First-principles data

Calculations on Ga_Sn in stannous oxide (space group Pmmn) (under -1.6% of biaxial strain in the (100) plane, 12.5% Ga) with DFT (LDA) yield an electronic DOS in a window of about ±0.4 eV centered on the Fermi energy of 0.129 states/eV per atom.

Calculations on Sn substituting for Al in Zr5Al2C3 (space group R-3m) (25% Sn) with DFT-PBEsol yield an electronic DOS in a window of about ±0.4 eV centered on the Fermi energy of 0.325 states/eV per atom.

With DFT-PBEsol, we obtain for Ru_Al^{0} in Al4CuRu (space group P4/mmm) (24-atom cell) an electronic DOS in a window of about ±0.4 eV centered on the Fermi energy of 0.407 states/eV per atom.

Calculations on V_Tl^{0} in TlCr2 (space group I4/mmm) (27-atom cell) with DFT-r2SCAN yield an electronic DOS in a window of about ±0.4 eV centered on the Fermi energy of 0.843 states/eV per atom.

Calculations on V_Si^{0} (site 1 of 3) in SnSi3Ge4 (space group P3m1) (32-atom cell) with DFT-PBEsol yield an electronic DOS in a window of about ±0.4 eV centered on the Fermi energy of 0.189 states/eV per atom.

Calculations on Ti_Nb in NbTaHfC3 (space group I4mm) (1 in 5) with RPBE yield an electronic DOS in a window of about ±0.4 eV centered on the Fermi energy of 0.305 states/eV per atom.

With TPSS, we obtain for TaNbC2 (space group P-6m2) an electronic DOS in a window of about ±0.4 eV centered on the Fermi energy of 0.420 states/eV per atom.

With vdW-DF-cx, we obtain for Cu4CoIrMoW (space group Amm2) an electronic DOS in a window of about ±0.4 eV centered on the Fermi energy of 0.915 states/eV per atom.

Calculations on Mo_Nb^{0} in MoNbSe3Te (space group P3m1) (24-atom cell) with r²SCAN+rVV10 yield an electronic DOS in a window of about ±0.4 eV centered on the Fermi energy of 0.352 states/eV per atom.

Calculations on α-zirconium(10-10) (13.8 Å film) with DFT-r2SCAN yield an electronic DOS in a window of about ±0.4 eV centered on the Fermi energy of 1.170 states/eV per atom.

Calculations on Al_Ge (site 6 of 7) in Ge7C (space group Cm) (7.14% Al) with DFT-PBEsol yield an electronic DOS in a window of about ±0.4 eV centered on the Fermi energy of 0.143 states/eV per atom.

With DFT (LDA), we obtain for In_Sn in SnGe (space group Pmma) (12.5% In) an electronic DOS in a window of about ±0.4 eV centered on the Fermi energy of 0.173 states/eV per atom.